compound  system  theory  remark  result
an N vacancy with added OH near the interface of Si3N4 on the polar faces of GaN  1.4 Å into the GaN from interface 1, the Ga face, (0001), of GaN against Si3N4  HISS  one site in one model; the passivant doesn't stay bonded at the defect; not checked against measurements  OH-radical binding energy (bound if >0), q = 0 before and after binding 5.68 eV
a Ga dangling bond (backed by three As) with added OH near the interface of HfO2 on GaAs(110)  0.9 Å into the GaAs from interface 2, the lower (110) face of GaAs against HfO2  HISS  one site in one model; the site was built around H, so may be tight; a lower structure may be missing; the passivant also bonds to other atoms; not checked against measurements  OH-radical binding energy (bound if >0), q = 0 before and after binding 4.55 eV; binding energy (positive if bound) relative to a free OH radical, Fermi level at the VBM of GaAs 3.23 eV; binding energy (positive if bound) relative to a free OH radical, Fermi level at mid-gap of GaAs 4.04 eV; binding energy of OH (positive for bound) referenced to the free OH radical, EF at the conduction-band minimum of GaAs 4.33 eV